* α-SnO (space group P4/nmm): revTPSS electronic density of states near the Fermi level (within about 0.4 eV) 0.057 states/eV per atom
* W2TiCuAl8 (space group P312): WC electronic density of states near the Fermi level (within about 0.4 eV) 0.549 states/eV per atom
* Nb2S3O (space group Pm): TM electronic density of states near the Fermi level (within about 0.4 eV) 0.486 states/eV per atom
* Ca3Y2ScPt6 (space group C2): PBEsol electronic density of states near the Fermi level (within about 0.4 eV) 0.478 states/eV per atom, Voigt–Reuss–Hill shear modulus 32.04 GPa, Hill Young's modulus E_H 85.80 GPa, highest phonon frequency at q = 0 for the cell used in the calculation 225.2 cm-1, energy of mixing ΔE_mix (reference states: CaYPt2 and CaScPt2, both in space group Amm2) 3.201 meV atom⁻¹, Poisson's ratio (Voigt–Reuss–Hill average) 0.339
* Cs4CdHgBr2 (space group Amm2): HSEsol electronic density of states near the Fermi level (within about 0.4 eV) 0.367 states/eV per atom
* Sc4CuAgGa6 (space group Fmm2): PBEsol electronic density of states near the Fermi level (within about 0.4 eV) 0.544 states/eV per atom, highest phonon frequency at q = 0 for the cell used in the calculation 263.6 cm-1
* HfTa2V3C6 (space group P4mm): r²SCAN electronic density of states near the Fermi level (within about 0.4 eV) 0.511 states/eV per atom
* Pb2GeSiSe8 (space group C2/m): SCAN+rVV10 electronic density of states near the Fermi level (within about 0.4 eV) 0.293 states/eV per atom
* ZnCd5Se6 (space group C2): LDA electronic density of states near the Fermi level (within about 0.4 eV) 0.070 states/eV per atom
* Sc4Zr3TiIn4 (space group C2/m): HISS electronic density of states near the Fermi level (within about 0.4 eV) 0.347 states/eV per atom, spin polarisation of the electronic states near the Fermi level 20.35 %, maximum local spin moment 1.989 μ_B
* Zr8LiPdAg2 (space group I4/mmm), shear strain of +1.5% between the [100] and [001] directions: OFR2 electronic density of states near the Fermi level (within about 0.4 eV) 0.744 states/eV per atom
* Rh3Co2 (space group I4/mmm): HSE06 electronic density of states near the Fermi level (within about 0.4 eV) 0.534 states/eV per atom, spin polarisation of the electronic states near the Fermi level -52.98 %, maximum local spin moment 2.341 μ_B
* Ti4Nb4SeS3 (space group I4mm): r²SCAN+D3(BJ) electronic density of states near the Fermi level (within about 0.4 eV) 0.586 states/eV per atom, highest phonon frequency at q = 0 for the cell used in the calculation 355.3 cm-1, energy of mixing ΔE_mix (reference states: TiNbSe and TiNbS, both in space group P4/nmm) 4.966 meV atom⁻¹
* Yb6NbO12 (space group R-3), same cell size and shape as Y6NbO12: HSE06 electronic density of states near the Fermi level (within about 0.4 eV) 0.598 states/eV per atom
* SrRu2SiGe (space group I4mm): HISS electronic density of states near the Fermi level (within about 0.4 eV) 0.159 states/eV per atom, energy of mixing ΔE_mix (reference states: SrRu2Ge2 and SrRu2Si2, both in space group I4/mmm) -3.233 meV atom⁻¹
* YZrB4 (space group P6/mmm), superlattice period 2 + 2: PBEsol electronic density of states near the Fermi level (within about 0.4 eV) 0.238 states/eV per atom